Compound & Case & experiment & Functional & Remark & Result \\
\hline
corundum (Al2O3) & arsenic replacing aluminum (AsAl), charge +2, no free-carrier scattering, 1e20 defects/cm³, averaged over directions & - & r2SCAN + T-matrix and Boltzmann transport & this method missed its lab check on dopants that give free carriers; the defect's scattering is probably a little low & k_L (T = 200 K) 56.8 W/(m K); k_L (T = 400 K) 23.6 W/(m K); k_L (T = 600 K) 15.7 W/(m K) \\
the reaction Si(CH3)3(OC(CH3)(CHC(CH3)(O)))* → Si(CH3)2(OC(CH3)(CHC(CH3)(O)))* + CH3* on Ir(111) & - & - & rev-vdW-DF2 & - & stretched Si-C bond length in the TS geometry (bond breaking) 2.02 Å; magnitude of the imaginary frequency at the transition state in the rigid-slab approximation 214 cm-1; net atomic Bader charges summed over the adsorbate in the transition state -0.28 e; ΔZPE‡ (forward) -0.07 eV \\
amorphous SiO2 with 4.1 OH per nm² & reaction [C2H3O2]* + Hf(MeCp)2Me(OMe) → Me* + [C2H3O2]Hf(MeCp)2(OMe) (Hf(MeCp)2Me(OMe) = methoxo(methyl)bis(methylcyclopentadienyl)hafnium) at a full inhibitor layer of acetic acid (bound by AcOH + OH* → C2H3O2* + H2O; 3.4 per nm²), less one molecule per cell,, 1.45 nm² cell & - & optB88-vdW//r2SCAN+rVV10 & not checked against measurements; one patch of a glass that a learned potential made; the separated products may be too high; the slab has a lower form & E(separated products) − E(separated reactants) -0.71 eV \\
elementary step HCl(ads) + O(ads) → OH(ads) + Cl(ads) on Ru(0001) & - & - & harmonic transition-state theory on optB88-vdW//rev-vdW-DF2 & the same calculation in rev-vdW-DF2 missed its lab check on barriers; a lower minimum lies just before the saddle & log10 of the site-normalized forward rate constant in s⁻¹ at unit coverages, 200 °C 12.9; log10 of the site-normalized forward rate constant in s⁻¹ at unit coverages, 300 °C 12.6; log10 of the site-normalized forward rate constant in s⁻¹ at unit coverages, 400 °C 12.5 \\
InGaZnO4 (amorphous, quench rate = 270 K/ps) & Zn atom (bonded to 4 O; 3.24 Å from the defect) at interstitial H (charge -1; as a hydroxyl; nearest metals Zn at 2.5 Å, Ga at 2.6 Å, Zn at 2.6 Å, Ga at 2.8 Å and In at 2.8 Å) & - & r²SCAN & such values missed their lab check; a learned potential made the glass; it may ionize in a larger cell; metals trap two of the electrons, and in HSE06 such forms are almost never as stable as charge +1 & zinc-67 quadrupolar coupling C_Q -28.4 MHz; EFG asymmetry parameter η 0.61 \\
isolated Mo atom on substrate-free 1H-WS2 single layer with a same-side S vacancy pair on nearest-neighbour sites of the upper face & - & - & RPBE on r2SCAN+rVV10 geometries & the same calculation in r2SCAN+rVV10 missed its lab check & binding strength at the deepest site, measured from the isolated atom (positive if bound) 3.48 eV; transition-state energy for penetration relative to the free atom 0.91 eV; ΔE at the most stable site, relative to an adatom on the defect-free sheet -3.17 eV; ΔE_TS for passing through the sheet (ref. adatom on pristine sheet) 1.22 eV \\
bare, unpassivated (001) surface of the monoclinic polymorph of HfO2 & Cl atom (in Cl3Ti; bonded to Ti) of reacted TiCl4 (split into Cl3Ti (on Hf and O) and Cl (on Hf)), coverage 0.95 per nm² & - & r2SCAN ΔSCF on r2SCAN+rVV10 geometries & not checked against measurements; the surface is metastable, as it has a lower form; other products may be lower & ΔE_B(Cl 2p3/2) relative to Ti-bonded Cl in TiCl4 gas -1.63 eV; Cl 2p3/2 CLS in the initial-state approximation, relative to Cl bonded to Ti in isolated TiCl4 molecules -0.54 eV; Cl 2p3/2 core-level shift minus its initial-state part, relative to Cl bonded to Ti in gas-phase TiCl4 -1.09 eV \\
Si & tellurium on a lattice site (TeSi), net spin 0 μB at charge +2 and 1 μB at charge +1 & Si (Fd-3m): defect level above the valence band 0.73 eV (for Te, double donor, Te+/Te2+ (A-center), optical threshold, approximate, photo-ESR), defect level below the conduction band 0.202 eV (single crystal, for Te, double donor, shallow B-center (Te0), thermal activation energy, Hall effect) & r²SCAN & this method missed its lab check & (+2/+1) level relative to the valence band maximum 0.39 eV; (+2/+1) level's depth below the conduction band minimum 0.38 eV \\